Simulation summary

Within DFT-r2SCAN, P_C in Zr2TiC (P-6m2, #187) (1 in 8) is found to have a unit cell dimension a of 3.220 Å, a lattice parameter c of 15.70 Å, a mean dopant–neighbour distance over the 6 closest atoms of 2.401 Å and a per-atom volume change ΔV/V_0 of 2.303 %.
Cl_Se (site 1 of 3) in ordered Hg0.25Zn0.75Se (Pmn21, #31) (1 in 16) was studied in DFT-r2SCAN, where its unit cell dimension a equals 8.193 Å, its cell length b equals 7.076 Å, its lattice parameter c equals 6.770 Å, its mean dopant–neighbour distance over the 4 closest atoms equals 2.674 Å and its per-atom volume change ΔV/V_0 equals 1.139 %.